Simulation summary

DFT (r2SCAN) run on zirconium (Zr) [P63/mmc, No. 194], H in an interstitial position, a further low-energy defect structure, 6 Zr adjacent to the H atom, which lies 2.27 Å from the closest ideal Zr site finished: closest H-Zr contact = 2.30 Å
DFT (r2SCAN) run on zirconium carbide (ZrC) [Fm-3m, No. 225], one H atom captured by the C monovacancy, H in 6-fold Zr coordination finished: closest H-Zr contact = 2.47 Å, H–vacancy distance (vacancy on the nearest ideal C site) = 0.00 Å